Calculated properties

According to HSE06 on r2SCAN geometries, an In atom (neighbours O at 2.08, 2.13, 2.16, 2.17 and 2.19 Å; nearest metal Ga at 3.07 Å; 2.22 Å from the defect) at an O vacancy with one H 3.3 Å away (charge 0; as H on metal; the missing O was bonded to 1 In, 1 Ga and 1 Zn; the metals nearest to the vacant site are In at 1.7 Å, Zn at 2.1 Å, In at 2.2 Å, Ga at 3.4 Å and In at 3.5 Å) in amorphous In-Ga-Zn oxide (In:Ga:Zn = 2:1:2) (remark: a learned potential made the glass; this form is never the stable one in HSE06) has a s contribution to the local spin moment in the PAW sphere of 0.013 electrons, a p-electron spin moment of the atom within its PAW sphere of 0.017 electrons and a d-projected spin population within the atomic PAW sphere of 0.009 electrons. According to HSE06 on r2SCAN geometries, a Zn atom (neighbours O at 1.93, 1.93 and 2.00 Å; nearest metal Ga at 2.83 Å; 2.03 Å from the defect) at an O vacancy (charge +1; the missing O was bonded to 1 Ga and 3 Zn; nearest metals Ga at 1.7 Å, Zn at 2.0 Å, Zn at 2.6 Å, Zn at 2.8 Å and Ga at 3.2 Å) in amorphous Ga-Zn oxide (Ga:Zn = 1:5) (remark: a learned potential made the glass; this form is never the stable one in HSE06) has a s contribution to the local spin moment in the PAW sphere of 0.026 electrons, a p-electron spin moment of the atom within its PAW sphere of 0.039 electrons and a d-projected spin population within the atomic PAW sphere of 0.013 electrons. At the DFT-r2SCAN level, an In atom (neighbours O at 2.11, 2.11, 2.19 and 2.29 Å; nearest metal Zn at 3.28 Å; 2.32 Å from the defect) with the most spin in its sphere at an O vacancy holding one H (charge 0; as H on metal; the missing O was bonded to 3 In; nearest metals In at 2.1 Å, In at 2.2 Å, In at 2.3 Å, Ga at 3.0 Å and Zn at 3.4 Å) in amorphous In-Ga-Zn oxide (In:Ga:Zn = 4:2:3) (remark: a learned potential made the glass; it may ionize in a larger cell; this form is never the stable one in HSE06) shows a s contribution to the local spin moment in the PAW sphere of 0.174 electrons, a p-electron spin moment of the atom within its PAW sphere of 0.046 electrons and a d-projected spin population within the atomic PAW sphere of 0.000 electrons. According to LAK on r2SCAN geometries, a Ga atom (neighbours O at 1.85, 1.87 and 1.90 Å; nearest metal Zn at 2.78 Å; 1.83 Å from the defect) with the most spin in its sphere at an O vacancy holding one H (charge 0; as H on metal; the missing O was bonded to 1 In, 1 Ga and 1 Zn; nearest metals Zn at 1.7 Å, Ga at 1.8 Å, In at 2.3 Å, Zn at 3.4 Å and Zn at 3.5 Å) in amorphous multicomponent oxide with In, Ga and Zn cations in a mole ratio of 5:1:6 (remark: a learned potential made the glass; it may ionize in a larger cell; this form is never the stable one in HSE06) has a s contribution to the local spin moment in the PAW sphere of 0.095 electrons, a p-electron spin moment of the atom within its PAW sphere of 0.104 electrons and a d-projected spin population within the atomic PAW sphere of 0.007 electrons. According to LAK on r2SCAN geometries, an In atom (neighbours O at 2.09, 2.09, 2.28 and 2.34 Å; nearest metal Zn at 3.00 Å; 1.6 Å from the defect) with the most spin in its sphere at an O vacancy with one H 4.7 Å away (charge 0; as H on metal; the missing O was bonded to 1 In and 2 Zn; the metals nearest to the vacant site are In at 1.6 Å, Zn at 2.2 Å, Zn at 2.4 Å, Zn at 3.1 Å and Ga at 3.4 Å) in amorphous In-Ga-Zn oxide (In:Ga:Zn = 1:1:2) (remark: a learned potential made the glass; it may ionize in a larger cell; this form is never the stable one in HSE06) has a s contribution to the local spin moment in the PAW sphere of 0.114 electrons, a p-electron spin moment of the atom within its PAW sphere of 0.074 electrons and a d-projected spin population within the atomic PAW sphere of 0.006 electrons. At the HSE06 on r2SCAN geometries level, an O atom (neighbours Ga at 1.90 Å (which has 4 O), Zn at 1.99 Å (4 O), Zn at 2.00 Å (4 O), Zn at 2.04 Å (3 O); 3.24 Å from the defect) at an O vacancy with one H 2.5 Å away (charge 0; as H on metal; the missing O was bonded to 1 Ga and 2 Zn; the metals nearest to the vacant site are Ga at 1.6 Å, Zn at 1.7 Å, Zn at 2.3 Å, Ga at 3.2 Å and Ga at 3.4 Å) in amorphous Ga-Zn oxide (Ga:Zn = 1:1) (remark: a learned potential made the glass; this form is never the stable one in HSE06) shows a s contribution to the local spin moment in the PAW sphere of 0.003 electrons and a p-electron spin moment of the atom within its PAW sphere of 0.037 electrons. According to HSE06 on r2SCAN geometries, an O atom (neighbours Zn at 1.92 Å (which has 4 O), In at 2.03 Å (3 O), In at 2.18 Å (5 O); 3.89 Å from the defect) at an O vacancy holding one H (charge 0; as H on metal; the missing O was bonded to 3 In; nearest metals In at 1.8 Å, In at 2.3 Å, In at 2.3 Å, Zn at 3.1 Å and In at 3.5 Å) in amorphous oxide of In and Zn in the atomic ratio 2:1 (remark: a learned potential made the glass; it may ionize in a larger cell; this form is never the stable one in HSE06) has a s contribution to the local spin moment in the PAW sphere of 0.003 electrons and a p-electron spin moment of the atom within its PAW sphere of 0.050 electrons. According to DFT-r2SCAN, an In atom (neighbours O at 2.12, 2.13, 2.15, 2.15, 2.31 and 2.33 Å; nearest metal Ga at 3.11 Å; 4.89 Å from the defect) at an O vacancy (charge +1; the missing O was bonded to 1 In and 2 Ga; nearest metals Ga at 1.6 Å, In at 1.8 Å, Ga at 2.6 Å, Ga at 3.3 Å and In at 3.4 Å) in amorphous oxide of In and Ga in the atomic ratio 1:2 (remark: a learned potential made the glass; this form is never the stable one in HSE06) has a s contribution to the local spin moment in the PAW sphere of 0.001 electrons, a p-electron spin moment of the atom within its PAW sphere of 0.001 electrons and a d-projected spin population within the atomic PAW sphere of 0.001 electrons. According to HSE06 on r2SCAN geometries, an O atom (neighbours Ga at 1.81 Å (which has 3 O), Ga at 1.88 Å (4 O), Ga at 1.97 Å (5 O); 1.96 Å from the defect) at an O vacancy with one H 2.3 Å away (charge 0; as H on metal; the missing O was bonded to 3 Ga; the metals nearest to the vacant site are Ga at 1.6 Å, Ga at 1.7 Å, Ga at 1.9 Å, Zn at 3.2 Å and Ga at 3.3 Å) in amorphous oxide of Ga and Zn in the atomic ratio 5:1 (remark: a learned potential made the glass; this form is never the stable one in HSE06) has a s contribution to the local spin moment in the PAW sphere of 0.005 electrons and a p-electron spin moment of the atom within its PAW sphere of 0.078 electrons. At the DFT-r2SCAN level, a Ga atom (neighbours O at 1.87, 1.91 and 1.96 Å; nearest metal Ga at 2.89 Å; 1.64 Å from the defect) with the most spin in its sphere at an O vacancy with one H 2.4 Å away (charge 0; as H on metal; the missing O was bonded to 3 In and 1 Ga; the metals nearest to the vacant site are Ga at 1.6 Å, In at 2.3 Å, In at 2.5 Å, In at 3.6 Å and Ga at 3.8 Å) in amorphous multicomponent oxide with In, Ga and Zn cations in a mole ratio of 3:1:1 (remark: a learned potential made the glass; it may ionize in a larger cell; this form is never the stable one in HSE06) shows a s contribution to the local spin moment in the PAW sphere of 0.173 electrons, a p-electron spin moment of the atom within its PAW sphere of 0.089 electrons and a d-projected spin population within the atomic PAW sphere of 0.006 electrons. At the LAK on r2SCAN geometries level, an H atom (neighbours Zn at 1.57 Å (which has 2 O), In at 2.08 Å (4 O); nearest O at 2.75 and 2.81 Å) at an O vacancy with one H 3.8 Å away (charge 0; as H on metal; the missing O was bonded to 1 In and 2 Zn; the metals nearest to the vacant site are Zn at 1.8 Å, In at 1.9 Å, Zn at 2.1 Å, Zn at 2.5 Å and Zn at 3.2 Å) in reduced-density amorphous InGaZnO<sub>4</sub> (ρ = 5.24 g cm⁻³) (remark: a learned potential made the glass; this form is never the stable one in HSE06) shows a s contribution to the local spin moment in the PAW sphere of 0.001 electrons. According to HSE06 on r2SCAN geometries, a Ga atom (neighbours O at 1.84, 1.86 and 1.92 Å; H at 1.57 Å; nearest metal Ga at 3.25 Å; 1.57 Å from the defect) at an O vacancy holding one H (charge 0; as H on metal; the missing O was bonded to 3 In and 1 Ga; nearest metals Ga at 2.1 Å, In at 2.5 Å, In at 2.7 Å, In at 3.2 Å and In at 3.2 Å) in amorphous oxide of In and Ga in the atomic ratio 1:1 (remark: a learned potential made the glass; this form is never the stable one in HSE06) has a s contribution to the local spin moment in the PAW sphere of 0.005 electrons, a p-electron spin moment of the atom within its PAW sphere of 0.008 electrons and a d-projected spin population within the atomic PAW sphere of 0.001 electrons. At the HSE06 on r2SCAN geometries level, an O atom (neighbours Ga at 1.84 Å (which has 5 O), Ga at 1.90 Å (3 O), Ga at 2.04 Å (5 O); 3.22 Å from the defect) at an O vacancy holding one H (charge 0; as H on metal; the missing O was bonded to 3 Ga; nearest metals Ga at 1.9 Å, Ga at 2.1 Å, Ga at 2.3 Å, Ga at 3.1 Å and Ga at 3.1 Å) in Ga<sub>2</sub>O<sub>3</sub> (amorphous) (remark: a learned potential made the glass; this form is never the stable one in HSE06) shows a s contribution to the local spin moment in the PAW sphere of 0.016 electrons and a p-electron spin moment of the atom within its PAW sphere of 0.063 electrons. At the LAK on r2SCAN geometries level, an O atom (neighbours Ga at 1.93 Å (which has 4 O), In at 2.10 Å (4 O), In at 2.26 Å (5 O), In at 2.29 Å (4 O); 5.27 Å from the defect) at an O vacancy holding one H (charge 0; as H on metal; the missing O was bonded to 2 In and 1 Ga; nearest metals Ga at 2.1 Å, In at 2.4 Å, In at 2.8 Å, In at 3.2 Å and In at 3.5 Å) in amorphous multicomponent oxide with In, Ga and Zn cations in a mole ratio of 10:1:1 (remark: a learned potential made the glass; it may ionize in a larger cell; this form is never the stable one in HSE06) shows a s contribution to the local spin moment in the PAW sphere of 0.010 electrons and a p-electron spin moment of the atom within its PAW sphere of 0.053 electrons.